First-principles data

[DFT-LDA] wurtzite AlN with 33.3% Sc on the cation sublattice, (0001) film, -1% biaxial strain, one Al₃₂Sc₁₆N₄₈ SQS (remark: not checked against measurements): static permittivity perpendicular to c (at fixed strain) = 9.69, static permittivity along c (at fixed strain) = 12.89
[hybrid DFT (HSE06)] tetragonal ZrO₂:La,W (P42/nmc, 6.25% La and 3.12% W relative to all cations), unstressed, disorder represented by a single Zr₂₉La₂WO₆₄ quasirandom cell (remark: the same calculation in r2SCAN+rVV10 missed its lab check): mean static permittivity (at fixed strain) = 44.4, lowest principal static permittivity (at fixed strain) = 21.0, middle principal static permittivity (at fixed strain) = 53.6, highest principal static permittivity (at fixed strain) = 58.5
[r²SCAN+rVV10] AlCl₃ adsorbed at a hydroxylated wurtzite ZnO(0001) surface bearing 5.6 OH in bridging sites per nm², not dissociated, surface concentration 0.92E14 cm-2 (remark: partly dissociated, with a bond stretched by over 18%; the slab has an unscreened polarization field; at best metastable, as a reacted form is lower in r2SCAN+rVV10; a bond of the surface opens): deformation energy of the surface = 2.13 eV, deformation energy of the adsorbate = 2.44 eV, interaction energy of the deformed adsorbate and surface = -8.52 eV, nonlocal dispersion term of the adsorption energy = -0.36 eV, zero-point energy change on adsorption = 0.04 eV, highest harmonic wavenumber of the adsorbate = 673 cm-1
[PBEsol on HSE06 geometries] baddeleyite-type HfO₂, substitutional C impurity at the O site, charge +1, spin 1/2, on the O site with 3 Hf at a mean 2.08 Å, about C1 symmetry, nucleus: Hf with 7 O at 2.05 to 2.24 Å, 3.03 Å from the atom with the most spin (remark: the isotropic part lacks core polarization): isotropic ¹⁷⁷Hf hyperfine coupling a = 11.9 MHz, axial ¹⁷⁷Hf hyperfine coupling b (A∥ = a + 2b) = 1.02 MHz
[DFT (r2SCAN)] amorphous In-Ga-Zn oxide (In:Ga:Zn = 3:2:1), In atom (with a share of the trapped electrons; neighbours O at 2.07, 2.18, 2.22, 2.31 and 2.48 Å; nearest metal In at 2.87 Å; 4.16 Å from the defect) at interstitial H (charge -1; as a hydroxyl; nearest metals Zn at 2.5 Å, Ga at 2.5 Å, In at 2.7 Å, In at 2.8 Å and Ga at 3.0 Å) (remark: not checked against measurements; a learned potential made the glass; metals trap two of the electrons, and in HSE06 such forms are almost never as stable as charge +1; without the cell's charged background, about 0.2 eV higher per unit of positive charge; with the core hole its sign may differ): initial-state In 1s binding-energy shift (relative to its element's mean in the defect-free film) = 0.26 eV, initial-state In 1s binding-energy shift (relative to the same atom without the defect) = 0.51 eV
[PBEsol on r²SCAN+rVV10 geometries] rutile TiO₂ with 2 Sc_Ti and 1 V_O per 8-f.u. cell, coherent epitaxial (101) film on MoO₂, most stable of the arrangements tested, P1 structure, in the ideal rutile frame (remark: this method missed its lab check): optical permittivity along a = 5.49, optical permittivity along b = 5.75, optical permittivity along c = 6.40
[CCSD(T)//ωB97X-D3(BJ)] gas-phase ligand-exchange reaction MoF₆ + Al(CH₃)₃ → Mo(CH₃)F₅ + Al(CH₃)₂F (remark: not checked against measurements): reaction enthalpy at 298 K = -91.8 kJ/mol
[RPBE//rev-vdW-DF2] reaction Ir(EtCp)(CO)2* → Ir(EtCp)(CO)* + CO* on Ir(111) (remark: the top lies below the separated reactants or products): activation barrier from the adsorbed reactant = -0.22 eV, energy of the transition state relative to the gas-phase reactant = -1.31 eV
[r²SCAN+rVV10] hydrogen-passivated silicon (001) 2×1 surface having SB steps with rebonded edge atoms, reaction AsH3(g) + H* → AsH2* + H2(g) (exchange with a surface group; the two bonds swap partners) at a surface Si atom that is rebonded to a step, 4.73 nm² surface cell: zero-point correction to the activation barrier (from the adsorbed state) = -0.08 eV, zero-point correction to the transition-state energy (relative to the separated reactants) = -0.05 eV, zero-point correction to the adsorption energy before reaction = 0.03 eV, zero-point correction to the reaction energy (from the separated reactants to the separated products) = -0.10 eV
[r²SCAN+rVV10] bare GaAs(001)-c(4×4)α, reaction CBr4(g) → CBr3* + Br* (dissociative adsorption; CBr3 goes to the As atom and Br to the Ga atom) at the two atoms of one dimer (bare Ga and bare As), middle dimer of the dimer group, 1.28 nm² slab cell (remark: not checked against measurements): adsorption energy before reaction (negative if bound) = -0.83 eV, reaction energy (from the separated reactants to the product) = -2.10 eV
[r²SCAN-D4/SMD//B3LYP-D4 with no outer waters] aqueous conversion of [In(HSO4)(H2O)5]²⁺ (octahedral, singlet, ligand bound by 1 sulfuryl O, protonated at sulfuryl O) to [In(HSO4)(H2O)6]²⁺ (capped trigonal prismatic, singlet, ligand bound by 1 sulfuryl O, protonated at sulfuryl O), balanced by liquid water; ligand, in any protonation state: sulfate (remark: not checked against measurements): standard Gibbs energy change at 25 °C = 13.2 kJ/mol
[hybrid DFT (HSE06)] intact Ga–O bond near the amorphous Al₂O₃/amorphous In₃GaZn₂O₈ interface, 0.4 Å into the amorphous Al2O3 from interface 1, total charge 0, reaction: Ga-O + NH3 → Ga-NH2 + H-O (remark: one path at one site in one model; not checked against measurements): energy of the initial state relative to the neutral site alone and NH3 in the gas = 0.40 eV
[ωB97M-V//ωB97X-D3(BJ)] gaseous Pd(acac)⁻, anion of: (acetylacetonato)palladium: ground-state spin multiplicity = 1
[scalar-relativistic r²SCAN] pair of neutral Zn and Cs atoms in vacuum, zero of energy at infinitely separated atoms, lowest electronic state obtained (remark: not checked against measurements): interaction energy (2.2 Å apart) = 3.017 eV, interaction energy (2.4 Å apart) = 1.779 eV, interaction energy (2.6 Å apart) = 1.070 eV, interaction energy (2.8 Å apart) = 0.676 eV, interaction energy (3 Å apart) = 0.405 eV, interaction energy (3.25 Å apart) = 0.127 eV
[r²SCAN-D4//ωB97X-D3(BJ)] the gas-phase dissociative electron attachment e⁻ + PBr → P + Br⁻ (remark: not checked against measurements): thermochemical threshold energy at 0 K = -0.38 eV
[ωB97M-V//r²SCAN+rVV10] amorphous Al₂O₃ with 7.2 OH per 100 Å² of surface, reaction Ru(dmbd)(CO)3 → Ru(dmbd)(CO)2* + CO (Ru(dmbd)(CO)3 = tricarbonyl(2,3-dimethylbutadiene)ruthenium), 1.11 nm² supercell (remark: not checked against measurements; one patch of a glass that a learned potential made; the slab has a lower form): reaction energy (from the separated reactants to the adsorbed products) = -0.17 eV, reaction energy (from the separated reactants to the separated products) = 0.05 eV, desorption energy of the gaseous product = 0.22 eV
[rev-vdW-DF2//PBE0-D3(BJ)] gas-phase reaction SiH2Cl2 → SiH2Cl + Cl (remark: not checked against measurements): reaction enthalpy at 298 K = 446.8 kJ/mol
[hybrid DFT (HSE06)] C in Fd-3m, Sn on C's site next to a vacancy of C, in the lowest form on its migration path (remark: depends on the cell's size; the same calculation in r2SCAN missed its lab check): lowest principal value of the elastic dipole (positive if it expands the crystal) (charge -2, Fermi level at the valence band top) = 2.1 eV, middle principal value of the elastic dipole (positive if it expands the crystal) (charge -2, Fermi level at the valence band top) = 48.9 eV, highest principal value of the elastic dipole (positive if it expands the crystal) (charge -2, Fermi level at the valence band top) = 48.9 eV
[a mean-field microkinetic model on optB88-vdW//rev-vdW-DF2 (worse than guessing on published processes)] three-step thermal Rh ALD on Rh(111) (cyclopentadienylbis(ethylene)rhodium(I), then CH₃CH₂I, then H₂), doses: 10 Pa for 2 s then 100 Pa for 10 s then 100 Pa for 10 s, with 5 s purges (remark: this model missed its lab check; the model has no sink for the precursor's carbon, so any that stays limits growth; self-limited growth): net Rh growth per cycle (400 °C) = 2.4 atoms/nm²
[DD-RSH-CAM] zincblende Ge₀.₅Si₀.₅, substitutional Ag impurity at the Si site: emission width at 300 K (hole capture at charge -1) = 0.20 eV
[r²SCAN-D4//ωB97X-D3(BJ)] dissociative ionization of gas-phase AlHF₂ by electron impact to give AlF₂⁺ + H + 2e⁻ (remark: not checked against measurements): thermochemical threshold energy at 0 K = 12.26 eV
[TASK on r²SCAN geometries] 4H-SiC:Sb (P63mc, [Sb] = 1.0×10²¹ cm⁻³, 2.08% of Si sites), periodically repeated neutral dopants, h site coordinated by 4 C, r2SCAN lattice constants of the pristine host, site symmetry 3m, no SOC (remark: not checked against measurements; another form is close in energy, and other methods may prefer it): Fermi level above the conduction band edge = 0.380 eV
[r²SCAN+rVV10] Y-doped tetragonal (P42/nmc) HfO₂ with Y on 6.25% of cation sites and compensating vacancies on 1.56% of O sites, film constrained in plane to the (111) net of the polar phase, biaxially strained by +2%, own lowest-energy orientation, alloy modeled by one Hf₃₀Y₂O₆₃ SQS (remark: not checked against measurements; the tetragonal cell is distorted, and is tetragonal only on average): calculated band gap (counting any defect levels) = 4.81 eV
[rev-vdW-DF2//r²SCAN+rVV10] HF adsorbed on the hydroxylated (010) surface of β-Ga₂O₃ bearing 5.8 terminal OH/nm² and 5.8 bridging OH/nm², coverage 0.73 per nm², reacted: split into F (on Ga) and OH2 (with OH from the surface, unbound), 1 F-H bond opened (remark: not checked against measurements; other products may be lower): reactive adsorption energy from the gas (negative if exothermic) = -1.03 eV